Computed values

Crystal  Symmetry  Case  Theory  Remark  Result
cristobalite-type PNO  #24  +1.6% uniaxial strain along [100], other dimensions held  r2SCAN  -  static permittivity 6.0
PtZnAg2 intermetallic  #187  -  PBEsol  -  density of states within about 0.2 eV of the Fermi level 0.357 states/eV per atom; mean Fermi velocity 8.473 10⁵ m/s; shear modulus (Hill average) 49.20 GPa; Young's modulus (Hill average) 133.4 GPa; elastic constant C11 239.1 GPa; elastic constant C12 128.2 GPa
Sb4GaNAs4  #82  -  LAK  -  density of states within about 0.2 eV of the Fermi level 0.064 states/eV per atom
Ca2ZnNi2  Immm  -0.8% biaxial strain in the (100) plane  r2SCAN  -  calculated band gap 0.00 eV
TaPt2 intermetallic  #63  -  HSE06  without LO-TO splitting  top optical phonon 185 cm-1
Ag2ZnSiSe4  Pc  -  PBEsol  -  mean electron mass 0.10 m_e
Hf4PtPd intermetallic  #123  +1.2% uniaxial strain along [001]  PET-OMAD-S (machine-learned potential)  without LO-TO splitting  top optical phonon 168 cm-1
AlB7N8  P3m1  -  RS-DDH  -  calculated smallest direct gap 6.508 eV